cubic PTO in Pm-3m, input space group Pmmm, No. 47
functional: PBEsol+U
remark: doubtful: it includes the strain energy of another functional's geometry
ΔE relative to Pm-3m: -0.01 meV/atom

TaRu3 in R-3m
functional: DFT-PBEsol
remark: doubtful: it includes the strain energy of another functional's geometry
ΔE relative to Pm-3m: -1.14 meV/atom

cubic PbHfO3 in Pm-3m, started as Pmmm
functional: revTPSS
ΔE relative to Pm-3m: 0.00 meV/atom

cubic PZO, input space group Pmmm, No. 47
functional: revTPSS
ΔE relative to Pm-3m: 0.00 meV/atom

LAO (LaAlO3) in Imma
functional: optB88-vdW
ΔE relative to Pm-3m: -2.33 meV/atom

antimony (Sb) in Cmmm
functional: PET-OMat-S (machine-learned potential)
ΔE relative to Pm-3m: 0.50 meV/atom

tetragonal sodium niobium oxide in P4/mbm
functional: RPBE
remark: doubtful: it includes the strain energy of another functional's geometry
ΔE relative to Pm-3m: 5.05 meV/atom

cubic BaTiO3 in Pm-3m, started as Pmmm
functional: DFT-PBEsol
ΔE relative to Pm-3m: 0.06 meV/atom